Computed values

According to HSE06 hybrid DFT, interstitial H in zinc-blende ZnSe in F-43m (net spin 0 μB at charge +1 and 1 μB at charge 0) (remark: a lower electronic state was found; one charge is never the lowest (negative U); from an extrapolated curve; such values missed their lab check) has a relaxation energy (charge 0, from the geometry of charge +1) of 1.38 eV. At the LAK on r2SCAN geometries level, an O atom (bonded to 1 In and 2 Ga at 1.82 to 2.10 Å) (the highest in coupling of 3 such) in amorphous indium gallium zinc oxide with an atomic ratio of In:Ga:Zn = 1:2:1 (defect-free quenched configuration #5) (remark: such values missed their lab check; a learned potential made the glass) shows a quadrupole coupling C_Q of ¹⁷O of 5.08 MHz. According to HSE06 hybrid DFT, hafnium incorporated on the aluminum sublattice next to hafnium incorporated on the aluminum sublattice in AlN (charge -1, spin 1/2, about Cs symmetry, nucleus: Al with 4 N at 1.86 to 1.90 Å, 3.14 Å from the atom with the most spin, mean of 2 alike) has a quadrupole coupling eQVzz/h of ²⁷Al of 1.24 MHz, a field-gradient asymmetry η of 0.89, a net spin on the atom (in its Voronoi cell) of 0.003 electrons, a net s spin on the atom (in its PAW sphere) of 0.001 electrons and a net d spin on the atom (in its PAW sphere) of 0.001 electrons. According to TASK, V_As+H near the interface of Al2O3 and As-terminated GaAs(001) (at a depth of 0.7 Å in GaAs, measured from interface 1 between its upper As-terminated (001) face and Al2O3) (remark: one site in one model; its depth differs with its charge; the same calculation in HSE06 missed its lab check) has a transition level above valence band of GaAs (0/-1) of 0.47 eV. At the ωB97X-D3(BJ) level, the gas-phase Sc(N(CH3)2)3/Si2H6 silylation transition state leading to Sc(N(CH3)2)2(SiH3) + SiH3N(CH3)2 (step 2 of 2 along the singlet reaction coordinate) shows a magnitude of the imaginary frequency of 198 cm-1, a Sc-Si distance (additional bond between the two reactants) of 3.04 Å, a Sc-Si Mayer bond order (additional bond between the two reactants) of 0.16, a Sc-H distance (additional bond between the two reactants) of 2.26 Å, a Sc-H Mayer bond order (additional bond between the two reactants) of 0.19 and a total Hirshfeld charge on the first reactant's atoms of 0.11 e. According to r2SCAN+rVV10//rev-vdW-DF2, SiF4 adsorbed on Ru/Si-terminated CsCl-type RuSi(110) precovered with 3.1 Cl per nm² (0.97 nm² cell) (remark: the same calculation in rev-vdW-DF2 missed its lab check on clean surfaces) has an adsorption energy (negative if bound) of -0.32 eV and a change in adsorption energy from the clean surface (positive if weaker) of -0.05 eV. At the PBEsol on HSE06 geometries level, sulfur incorporated on the nitrogen sublattice next to iron incorporated on the gallium sublattice in GaN (charge +1, spin 5/2, about C3v symmetry, nucleus: Ga with 3 N at 1.91 Å and 1 S at 2.26 Å, 3.75 Å from the atom with the most spin, mean of 3 alike) (remark: the isotropic part lacks core polarization) shows an isotropic ⁶⁹Ga hyperfine coupling a of -1.61 MHz and an axial ⁶⁹Ga hyperfine coupling b (A∥ = a + 2b) of 0.80 MHz. According to r2SCAN on HSE06 geometries, F on O's site next to Li on Ga's site in beta-Ga2O3 in C2/m (charge +2, spin 3/2, on the Ga site with 4 O at a mean 1.84 Å and the O site with 4 Ga at a mean 2.01 Å, about Cs symmetry, nucleus: Ga with 4 O at 1.82 to 1.89 Å, 3.55 Å from the atom with the most spin, mean of 2 alike) (remark: the ground state is unsure) has a quadrupole coupling eQVzz/h of ⁶⁹Ga of 22.6 MHz and a net spin on the atom (in its Voronoi cell) of -0.007 electrons. According to r2SCAN ΔSCF on r2SCAN+rVV10 geometries, an F atom (bonded to H, and to Hf of the surface; donating an H bond to F) of intact adsorbed HF on amorphous HfO2 surface with F at an areal density of 6.7 atoms/nm² (θ = 0.84 nm⁻²) (remark: its lab check passed, but had no case like this; one small patch, and a learned potential made the glass; the surface is metastable, as it has a lower form; at best metastable, as a reacted form is lower; a bond of the surface opens) has a core-level F 1s binding energy (from the vacuum level of the adsorbate-free surface, calibrated to one measured line) of 692.91 eV. At the PBEsol on HSE06 geometries level, sulfur incorporated on the nitrogen sublattice next to carbon incorporated on the boron sublattice in BN in F-43m, No. 216 (charge +1, spin 1/2, about C3v symmetry, nucleus: S with 3 B at 1.77 Å and 1 C at 1.99 Å, part of the defect, 1.99 Å from the atom with the most spin) (remark: the isotropic part lacks core polarization) shows an isotropic ³³S hyperfine coupling a of 147 MHz and an axial ³³S hyperfine coupling b (A∥ = a + 2b) of 14.6 MHz. According to r2SCAN meta-GGA, interstitial H in amorphous In-Si-Zn oxide (In:Si:Zn = 3:1:2) (mean over sites) (remark: a learned potential made the glass; not checked against measurements; leaves out levels buried in the valence band, so may be too shallow; some of its traps are shallow in r2SCAN, and may ionise in a larger cell) has a filled Kohn-Sham defect level relative to the conduction band minimum (charge -1, as a hydroxyl beside two trapped electrons) of -0.37 eV. According to r2SCAN on r2SCAN+rVV10 geometries, the reaction S-S + H2O → S-OH + H-S of one molecule with one S-S bond in vitreous GeS2 (avg. over 3 typical bond sites) (remark: the same calculation in r2SCAN+rVV10 missed its lab check on reaction energies; a learned potential made the glass; many such bonds gave no path) has a reaction energy (from the free gas and the empty glass, negative if favourable) of 0.85 eV.